Q: What does r²SCAN+D3(BJ) give for ordered W0.5Mo0.5AsBr (P3m1) ((0001) in-plane biaxial strain of +2%)?
A: The mean electron effective mass is 0.59 electron masses.

Q: What does r²SCAN+rVV10 give for Cs2LiMnH6 (P-3m1)?
A: The mean electron effective mass is 1.62 electron masses.

Task: estimate the HSE result for AgCdAsS4 (I-4).
Answer: mean electron effective mass 0.31 electron masses

Task: estimate the r²SCAN result for Cs3SO4F (P-43m).
Answer: mean electron effective mass 0.47 electron masses

Task: estimate the r²SCAN+D3(BJ) result for ordered GaTe0.5S0.5 (R3m) (-3% uniaxial strain parallel to [1-100]) (remark: doubtful).
Answer: mean electron effective mass 0.19 electron masses

Q: What does HSE06+D3(BJ) give for InSbSSe2 (P3m1) (+0.5% uniaxial strain parallel to [11-20])?
A: The mean electron effective mass is 0.17 electron masses.

Q: What does HSE06+D3(BJ) give for C6H4BrN3 (Fdd2)?
A: The mean electron effective mass is 1.90 electron masses.

Task: estimate the r²SCAN+rVV10 result for C9H5N (P-1) (at 1 gigapascals) (remark: doubtful).
Answer: mean electron effective mass 2.36 electron masses

Q: What does GGA-PBEsol give for Ca2CdPSb (Cmc2_1) (-1% uniaxial strain parallel to [100]) (remark: doubtful)?
A: The mean electron effective mass is 0.29 electron masses.

Q: What does HSE06+D3 give for C18H4F4N4S4 (P-1) (remark: doubtful)?
A: The mean electron effective mass is 2.68 electron masses.

Task: estimate the HSE06+D3 result for C8H8Br4 (P21/c) (+1.5% biaxial strain in the (001) plane).
Answer: mean electron effective mass 2.86 electron masses

Task: estimate the HSE result for Cd3Be2STe4 (Cm) (sheared by +3% between the [010] and [100] axes).
Answer: mean electron effective mass 0.17 electron masses